Calculations on Pt$_{2}$TeSe$_{4}$ in No. 12 with r2SCAN+rVV10 yield a magnetic moment per atom of 0.0 μB/atom.

With r2SCAN, we obtain for MnFeHfN$_{3}$ in No. 160 a magnetic moment per atom of 0.0 μB/atom.

Calculations on MgSi$_{2}$Se$_{5}$ in No. 51 with r2SCAN+rVV10 yield a magnetic moment per atom of 0.0 μB/atom.

With r2SCAN+U, we obtain for CrVF$_{8}$ in No. 2 a magnetic moment per atom of 0.0 μB/atom.

With r2SCAN, we obtain for CaVC in No. 1 (remark: the magnetic order is undecided) a magnetic moment per atom of 0.0 μB/atom.

With r2SCAN, we obtain for KLaAg6Sc3NbO12 in P312 a magnetic moment per atom of 0.0 μB/atom.

With r2SCAN, we obtain for Fe3Au in Pm-3m a magnetic moment per atom of 2.2 μB/atom.

With r2SCAN, we obtain for Ti$_{5}$SiSb$_{2}$ in No. 62 a magnetic moment per atom of 0.0 μB/atom.

Calculations on Ag3ZnFe3F14 in R-3m with r2SCAN (remark: the magnetic order is undecided) yield a magnetic moment per atom of 0.2 μB/atom.

Calculations on FeRh$_{11}$Bi$_{36}$ in No. 147 with r2SCAN+rVV10 (remark: the magnetic order is undecided) yield a magnetic moment per atom of 0.0 μB/atom.

With r2SCAN, we obtain for Fe$_{3}$NS$_{2}$ in No. 36 a magnetic moment per atom of 0.0 μB/atom.

Calculations on Mn2Ir3Al2 in I4/mmm with r2SCAN yield a magnetic moment per atom of 0.0 μB/atom.

Calculations on Mn$_{5}$Al$_{2}$Si$_{3}$ in No. 12 with r2SCAN yield a magnetic moment per atom of 0.0 μB/atom.

With r2SCAN, we obtain for BaHf$_{5}$Sn$_{3}$ in No. 63 a magnetic moment per atom of 0.0 μB/atom.

With r2SCAN, we obtain for Ce$_{3}$EuErN$_{5}$ in No. 11 (remark: 4f moments left out; the magnetic order is undecided) a magnetic moment per atom of 0.8 μB/atom.

Calculations on IrHfAg2O5 in No. 36 with r2SCAN (remark: the magnetic order is undecided) yield a magnetic moment per atom of 0.0 μB/atom.